| formula | case | method | result |
|---|---|---|---|
| beta-Mo2N | biaxially strained by +2% in the (110) plane, cell otherwise fixed | PBE | density of states within about 0.2 eV of the Fermi level 0.739 states/eV per atom; energy relative to the unstrained cell 18.19 meV/atom; mean in-plane stress, positive in tension 11.78 GPa |
| half-Heusler TiNiSn | ε_biax = +0.75% in the (001) plane | SevenNet-0+D3(BJ) (machine-learned potential) | lowest optical phonon at the zone centre (negative if imaginary) 174.5 cm⁻¹ |